DFT results

Within r²SCAN, ScZr3N4 (Pm-3m, cubic) is found to have an Allen-Dynes logarithmic average frequency ω_ln calculated with the r2SCAN functional of 34.7 meV, a clean-limit London penetration depth (r2SCAN) of 32 nm, a r2SCAN superconducting coherence length in the clean limit of 150 nm, a relative spread of the superconducting gap Δ_k across the Fermi surface in r2SCAN of 58 % and a λ × mean-squared phonon energy of 1085 meV². Within r²SCAN, ScHf2Sn (Cmcm) is found to have an Allen-Dynes logarithmic average frequency ω_ln calculated with the r2SCAN functional of 13.6 meV and an electron–phonon coupling constant times mean square phonon energy in r2SCAN of 90 meV².